First-principles data

A neutral O interstitial in CoPt2Ni2 (space group R3m) (35-atom cell) was studied in SOGGA, where its density of electronic states g(E) within roughly 0.4 eV on either side of the Fermi level equals 1.370 states/eV per atom, its spin polarisation of the electronic states near the Fermi level equals -50.76 %, its M_tot per cell equals 25.22 μB and its maximum spin magnetic moment on a single atom equals 1.900 μB.
A neutral magnesium vacancy defect (v_Mg) in InPd9Mg2 (space group No. 123) (24-atom simulation cell) was studied in r2SCAN+SOC, where its density of electronic states g(E) within roughly 0.4 eV on either side of the Fermi level equals 0.838 states/eV per atom.
A neutral Ge vacancy (next to 3 Hf and 6 Mo) in HfMoGe (space group P31m) (27-atom cell) was studied in r2SCAN, where its density of electronic states g(E) within roughly 0.4 eV on either side of the Fermi level equals 0.563 states/eV per atom.
Within HSE06, molybdenum-site yttrium (Y_Mo) in molybdenum diphosphide (MoP2) (space group No. 36) (1 of 12 replaced) is found to have a density of electronic states g(E) within roughly 0.4 eV on either side of the Fermi level of 0.157 states/eV per atom.
A neutral Ru vacancy (next to 6 Hf and 2 Nb) in Hf5NbRu6 (space group Immm) (24-atom cell) was studied in PBEsol, where its density of electronic states g(E) within roughly 0.4 eV on either side of the Fermi level equals 0.371 states/eV per atom.
A neutral Ag vacancy (next to 9 Ag and 3 Cu) in Ag8Cu (space group P-31m) (27-atom cell) was studied in PBEsol (remark: doubtful), where its density of electronic states g(E) within roughly 0.4 eV on either side of the Fermi level equals 0.264 states/eV per atom.
A neutral aluminum-on-nickel antisite (Al_Ni) in AlNiTi2 (space group No. 139) (32-atom simulation cell) was studied in r2SCAN, where its density of electronic states g(E) within roughly 0.4 eV on either side of the Fermi level equals 0.978 states/eV per atom.
Within HSEsol, a neutral indium-on-antimony antisite (In_Sb) (4-fold site) in InPd4Ca2Sb3 (space group No. 115) (30-atom simulation cell) is found to have a density of electronic states g(E) within roughly 0.4 eV on either side of the Fermi level of 0.400 states/eV per atom.